Calculated properties

## orthorhombic intermetallic Th3Pt (Cmcm)
r2SCAN results
hyperbolic spectral bandwidth Δ(ħω): 0.00 eV
mean imaginary part of the interband dielectric function from 800 to 2500 nm: 77

## orthorhombic intermetallic Y2Al (Pnma)
r2SCAN results
hyperbolic spectral bandwidth Δ(ħω): 0.00 eV
mean imaginary part of the interband dielectric function from 800 to 2500 nm: 34

## tetragonal intermetallic SrPdPtSn2 (I-4m2)
r2SCAN results
hyperbolic spectral bandwidth Δ(ħω): 0.00 eV
mean imaginary part of the interband dielectric function from 800 to 2500 nm: 20

## orthorhombic intermetallic ScAl (Pbam)
r2SCAN results
hyperbolic spectral bandwidth Δ(ħω): 0.00 eV
mean imaginary part of the interband dielectric function from 800 to 2500 nm: 31

## tetragonal intermetallic Nb2NiRh (P4/mmm)
r2SCAN results
hyperbolic spectral bandwidth Δ(ħω): 0.00 eV
mean imaginary part of the interband dielectric function from 800 to 2500 nm: 43

## monoclinic intermetallic Ca2AuAl (P21/m)
r2SCAN results
hyperbolic spectral bandwidth Δ(ħω): 0.00 eV
mean imaginary part of the interband dielectric function from 800 to 2500 nm: 33

## In2Sn2Bi (P-3m1)
r2SCAN+rVV10 results
hyperbolic spectral bandwidth Δ(ħω): 0.00 eV
mean imaginary part of the interband dielectric function from 800 to 2500 nm: 92

## hexagonal AlCuPdMg3Y3 (P-6)
r2SCAN results
hyperbolic spectral bandwidth Δ(ħω): 0.00 eV
mean imaginary part of the interband dielectric function from 800 to 2500 nm: 38

## orthorhombic intermetallic Zr4Ni3Ir (Pmm2)
r2SCAN results
hyperbolic spectral bandwidth Δ(ħω): 0.00 eV
mean imaginary part of the interband dielectric function from 800 to 2500 nm: 46

## LaAuGa5 (P4/mmm)
r2SCAN results
hyperbolic spectral bandwidth Δ(ħω): 0.00 eV
mean imaginary part of the interband dielectric function from 800 to 2500 nm: 47

## Sr2PdPtAl4 (Amm2)
r2SCAN results
hyperbolic spectral bandwidth Δ(ħω): 0.00 eV
mean imaginary part of the interband dielectric function from 800 to 2500 nm: 32

## orthorhombic intermetallic Th2Cd3Sn3 (Pmmm)
r2SCAN results
hyperbolic spectral bandwidth Δ(ħω): 0.00 eV
mean imaginary part of the interband dielectric function from 800 to 2500 nm: 43

## hexagonal intermetallic CaAu3In2 (P6/mmm)
r2SCAN results
hyperbolic spectral bandwidth Δ(ħω): 0.00 eV
mean imaginary part of the interband dielectric function from 800 to 2500 nm: 40

## rhombohedral intermetallic Zr2Pt2Zn15 (R-3m)
r2SCAN results
hyperbolic spectral bandwidth Δ(ħω): 0.00 eV
mean imaginary part of the interband dielectric function from 800 to 2500 nm: 51

## Ga3Bi2 (R-3c)
r2SCAN+rVV10 results
hyperbolic spectral bandwidth Δ(ħω): 0.00 eV
mean imaginary part of the interband dielectric function from 800 to 2500 nm: 54

## Mo2MnGaN (P4/mmm)
r2SCAN results
hyperbolic spectral bandwidth Δ(ħω): 0.00 eV
mean imaginary part of the interband dielectric function from 800 to 2500 nm: 36

## Ni2AuAl3 (P4/mmm)
r2SCAN results
hyperbolic spectral bandwidth Δ(ħω): 0.00 eV
mean imaginary part of the interband dielectric function from 800 to 2500 nm: 9.6

## tetragonal Nb3As2 (niobium arsenide) (P4/m)
r2SCAN results
hyperbolic spectral bandwidth Δ(ħω): 0.00 eV
mean imaginary part of the interband dielectric function from 800 to 2500 nm: 43

## tetragonal intermetallic AgGa3Al12 (P4/mmm)
r2SCAN results
hyperbolic spectral bandwidth Δ(ħω): 0.00 eV
mean imaginary part of the interband dielectric function from 800 to 2500 nm: 97

## tetragonal intermetallic HfZr2Ga (P4/mmm)
r2SCAN results
hyperbolic spectral bandwidth Δ(ħω): 0.00 eV
mean imaginary part of the interband dielectric function from 800 to 2500 nm: 51

## tetragonal intermetallic Th2Au (I4/mcm)
r2SCAN results
hyperbolic spectral bandwidth Δ(ħω): 0.00 eV
mean imaginary part of the interband dielectric function from 800 to 2500 nm: 71

## orthorhombic intermetallic Mg2Ir (Cmcm)
r2SCAN results
hyperbolic spectral bandwidth Δ(ħω): 0.00 eV
mean imaginary part of the interband dielectric function from 800 to 2500 nm: 19

## Y4RuRh2 (I4/mmm)
r2SCAN results
hyperbolic spectral bandwidth Δ(ħω): 0.00 eV
mean imaginary part of the interband dielectric function from 800 to 2500 nm: 33

## tetragonal Sr3LaSi8 (strontium lanthanum silicide) (P-4m2)
r2SCAN results
hyperbolic spectral bandwidth Δ(ħω): 0.00 eV
mean imaginary part of the interband dielectric function from 800 to 2500 nm: 33

## tetragonal intermetallic Ba2Au4ZnGa3 (P-4m2)
r2SCAN results
hyperbolic spectral bandwidth Δ(ħω): 0.00 eV
mean imaginary part of the interband dielectric function from 800 to 2500 nm: 32

## tetragonal intermetallic FeCu3 (P4/mmm)
r2SCAN results
hyperbolic spectral bandwidth Δ(ħω): 0.00 eV
mean imaginary part of the interband dielectric function from 800 to 2500 nm: 54

## tetragonal intermetallic Ca2Cu7Ga (P-4m2)
r2SCAN results
hyperbolic spectral bandwidth Δ(ħω): 0.00 eV
mean imaginary part of the interband dielectric function from 800 to 2500 nm: 44

## Sc2Cu4Zn5 (Fmmm)
r2SCAN results
hyperbolic spectral bandwidth Δ(ħω): 0.00 eV
mean imaginary part of the interband dielectric function from 800 to 2500 nm: 54

## orthorhombic MgCo2B6 (magnesium cobalt boride) (Immm)
r2SCAN results
hyperbolic spectral bandwidth Δ(ħω): 0.00 eV
mean imaginary part of the interband dielectric function from 800 to 2500 nm: 24

## tetragonal intermetallic Y2Pt4AlSn3 (P-4m2)
r2SCAN results
hyperbolic spectral bandwidth Δ(ħω): 0.00 eV
mean imaginary part of the interband dielectric function from 800 to 2500 nm: 28

## BaAu2GaGe (P4/nmm)
r2SCAN results
hyperbolic spectral bandwidth Δ(ħω): 0.00 eV
mean imaginary part of the interband dielectric function from 800 to 2500 nm: 26

## orthorhombic GeTaS3 (Pnma)
r2SCAN+rVV10 results
hyperbolic spectral bandwidth Δ(ħω): 0.56 eV
mean imaginary part of the interband dielectric function from 800 to 2500 nm: 5.1